## Zn6Te5O [Pm, no. 6]
SevenNet-0 (machine-learned potential) results
E_f: -0.5 eV per atom

## HfTi2GeO8 [Immm, no. 71]
DFT (r2SCAN) results
E_f: -3.0 eV per atom

## CdZn3Se3Te [P3m1, no. 156]
DFT-PBEsol results
E_f: -0.5 eV per atom

## HfSn2C3 [P3m1]
rev-vdW-DF2 results
E_f: 0.5 eV per atom

## HfRh6Ga [P4/mmm, no. 123]
DFT (r2SCAN) results
E_f: -0.5 eV per atom

## Ti4ZnInN2 [P-6m2]
hybrid DFT (HSE06) results
E_f: -1.1 eV per atom

## WMoTaC3 [P-6]
PET-OMat-S (machine-learned potential) results
E_f: -0.2 eV per atom

## Na3HgF6 [R3, no. 146]
BEEF-vdW results
E_f: -2.2 eV per atom

## ordered Na0.75Li1.25S [Pm, no. 6]
hybrid DFT (HSE06) results
E_f: -1.3 eV per atom

## CoBiTe [Pmn2_1, no. 31]
r²SCAN+rVV10 results
E_f: -0.1 eV per atom

## A15 V3Al
RPA@r²SCAN results
remark: doubtful: it includes the strain energy of another functional's geometry
E_f: -0.1 eV per atom

## LiTiRhGe [F-43m]
DFT-PBEsol results
E_f: -0.8 eV per atom

## quaternary Heusler VFeCoSi
vdW-DF-cx results
E_f: -0.5 eV per atom

## AgBrCl [P2_1/m, no. 11]
vdW-DF-cx results
E_f: -0.4 eV per atom

## VB3 [R-3m, no. 166]
DFT-PBEsol results
E_f: -0.4 eV per atom

## ZnHg2TeSSe [P21]
DFT (r2SCAN) results
E_f: -0.4 eV per atom